As measured, undoped ZnSe0.5Te0.5 (alloy, F-43m) has a band gap of 2.3 eV. A substitutional bismuth impurity at the tellurium site (Bi_Te) in SeTeZn₂ (space group P-4m2) (1 of 8 replaced) was studied in PBE+D3, where its calculated width of the largest electronic gap close to EF equals 0.577 eV and its calculated HOMO-LUMO gap equals 0.000 eV. Cl substituting for O (site 4 of 4) in MgZnW2O8 (space group P2) (1 in 16) was studied in PBEsol0 (remark: doubtful), where its calculated width of the largest electronic gap close to EF equals 2.608 eV. Within HSE06@PBE, a neutral vacancy on the oxygen sublattice (V_O) in a sheet of CaH₂O₂ (simulation box of 35 atoms) is found to have a calculated width of the largest electronic gap close to EF of 4.231 eV and a calculated HOMO-LUMO gap of 4.231 eV. Within HSE06@PBE, neutral silicon on the zinc site (Si_Zn) in zinc metasilicate (space group R32) (simulation box of 40 atoms) is found to have a calculated width of the largest electronic gap close to EF of 2.960 eV and a calculated HOMO-LUMO gap of 2.582 eV. A substitutional arsenic impurity at the sulfur site (As_S) (site 2 of 2) in In₂SSe (space group Pm) (1 of 8 replaced) was studied in r²SCAN+D3(BJ), where its calculated width of the largest electronic gap close to EF equals 0.690 eV and its calculated HOMO-LUMO gap equals 0.000 eV. Se substituting for Br (site 2 of 2) in CsBrF4 (space group C2/m) (1 in 4) was studied in revPBE, where its calculated width of the largest electronic gap close to EF equals 1.512 eV and its calculated HOMO-LUMO gap equals 1.020 eV. Measurements on undoped MgTiO3 (R-3) find a band gap of 3.7 eV (298 K). Within HSE06 hybrid DFT, a substitutional niobium impurity at the titanium site (Nb_Ti) in ilmenite magnesium titanium trioxide (with 25% niobium) is found to have a calculated width of the largest electronic gap close to EF of 4.207 eV, a calculated HOMO-LUMO gap of 0.386 eV, a net spin magnetisation per cell of 1 μB and a max. atomic spin moment ms of 0.488 μB. Within HSE06 hybrid DFT, AlInN₄Sc₂ (space group P2/m) (biaxially strained by -0.5% in the ordered crystal's own (001) plane) is found to have a calculated width of the largest electronic gap close to EF of 2.622 eV and a calculated HOMO-LUMO gap of 2.622 eV.